Simulation summary

Crystal & Case & Functional & Remark & E_seg relative to the most stable site in bulk Ru (negative if bound) [eV] \\
\hline
interstitial O at the asymmetric 86° grain boundary (8 -9 1 5)/(4 -3 -1 -15) in hcp Ru & site ranked 58 of 143 from the most stable by a learned potential, 0.97 solute atoms per nm² & DFT (r2SCAN) & not checked against measurements & -1.29 \\